| formula | case | functional | remark | result |
|---|---|---|---|---|
| Si–N bond cleavage by aqueous OH⁻ in the silicon nitride cluster model Si(NH2)3-NH2 | microsolvated by 3 extra waters, 1 mol/L etchant, associative route | DLPNO-CCSD(T)/CBS//B3LYP-D4 plus ωB97M-V/SMD solvation | this method missed its lab check | relative Gibbs energy of the pre-reactive complex (25 °C, separated reactants as zero) 32.9 kJ mol⁻¹; G(TS1) − G(separated reactants) for Si–O formation at 25 °C 74.5 kJ mol⁻¹; free energy of intermediate 1 (adduct) at 25 °C with respect to the separated reactants 44.6 kJ mol⁻¹; ΔG of TS2 vs. separated reactants (H transfer, 25 °C) 47.9 kJ mol⁻¹; G_rel of intermediate 2 (adduct, 25 °C, reference: reactants at infinite separation) 32.2 kJ mol⁻¹; relative Gibbs energy of the post-reaction complex (25 °C, separated reactants as zero) -36.2 kJ mol⁻¹ |
| the gas-phase ion-pair formation e⁻ + Pb(OH)3 → Pb(OH)2⁺ + OH⁻ + e⁻ | - | B2GP-PLYP-D3(BJ)//ωB97X-D3(BJ) | not checked against measurements | thermochemical onset at 0 K 8.63 eV |
| gas-phase reaction SiH3(NSi2H6) + HF → SiH3F + disilazane | NSi2H6: disilylamido | PBE0-D3(BJ) | - | magnitude of the imaginary vibrational frequency at the first-order saddle point 640 cm^-1; F-H distance of the breaking bond at the TS 1.270 Å; Si-N distance of the breaking bond at the TS 1.873 Å; d_TS(N-H), forming bond 1.168 Å; d_TS(Si-F), forming bond 2.083 Å |
| α-cristobalite SiO2(101) surface with 4.9 Si-H groups per nm² | reaction Si-H* + HfCl4 → Si-Cl* + HfHCl3, 1.63 nm² supercell, gas pressure 10 Pa | transition-state theory on rev-vdW-DF2//r2SCAN+rVV10 | this method missed its lab check on sticking probabilities | log10(r_net / s⁻¹) per site at 150 °C, competing reactions neglected -10.8; log10(r_net / s⁻¹) per site at 250 °C, competing reactions neglected -8.9; log10(r_net / s⁻¹) per site at 350 °C, competing reactions neglected -7.5; log10(r_net / s⁻¹) per site at 450 °C, competing reactions neglected -6.5 |
| single gas-phase pair of neutral V and Au atoms | lowest electronic state found, classical scattering, repulsive part of the potential, vs. center-of-mass energy | scalar-relativistic MP2 | not checked against measurements; less sure, as one determinant describes the pair poorly | σ_m at 100 eV 4.27 Å²; σ_m at 300 eV 2.76 Å²; σ_m at 1000 eV 1.57 Å²; σ_m at 3000 eV 0.856 Å² |
| diffusion of the Al vacancy along the coincidence interface of Al-terminated θ-CuAl2(001) with two sheets of graphene | matched at 3:20 surface cells, rotated by 15°, graphene strained by 3.5% and -0.4% | r2SCAN+rVV10 | the same calculation in r2SCAN missed its lab check; an idealized interface | energy change on moving the defect from bulk CuAl2 to the boundary (negative if energetically favourable) -0.46 eV |
| a-InGaZnO4 (low density, 5.24 g/cc) | Zn atom (neighbours O at 1.89, 1.92 and 1.92 Å; H at 1.68 Å; nearest metal Ga at 2.82 Å; 1.68 Å from the defect) at an O vacancy holding two H (charge +1; as two H on metals; the missing O was bonded to 2 In and 2 Zn; nearest metals In at 2.0 Å, In at 2.2 Å, Zn at 2.2 Å, Zn at 2.3 Å and Ga at 3.4 Å) | HSE06 on r2SCAN geometries | a learned potential made the glass; the isotropic part lacks core polarization; this form is never the stable one in HSE06 | ⁶⁷Zn isotropic hyperfine parameter A_iso -48.7 MHz; smallest-magnitude principal component of the zinc-67 hyperfine interaction -29.9 MHz; ⁶⁷Zn hyperfine principal value (intermediate in magnitude) -47.0 MHz; zinc-67 principal hyperfine parameter A of largest magnitude -69.0 MHz |
| pristine TiN(100) against an amorphous SiO2 surface carrying 4.1 OH groups per nm² | initial uptake of bis(ethylbenzene)molybdenum after the inhibitor ethanol (100 Pa; a full layer wherever it stays), precursor pressure of 10 Pa | transition-state theory on rev-vdW-DF2//r2SCAN+rVV10 (no better than guessing on published processes) | this method missed its lab check on sticking probabilities; first steps on ideal surfaces, not a film's selectivity; one patch of a glass that a learned potential made; the limits are for a further step that takes 1 s or no time; the slab has a lower form; this approach missed its lab check on selectivity; uptake on SiO2 is rough; uptake on TiN(100) is rough | lower limit of lg(r_TiN(100)/r_SiO2) at 150 °C -23.0; lower limit of lg(r_TiN(100)/r_SiO2) at 250 °C -18.5; lower limit of lg(r_TiN(100)/r_SiO2) at 350 °C -15.3; upper limit of lg(R_TiN(100)/R_SiO2) at T = 150 °C -20.6; upper limit of lg(R_TiN(100)/R_SiO2) at T = 250 °C -13.9; upper limit of lg(R_TiN(100)/R_SiO2) at T = 350 °C -9.3 |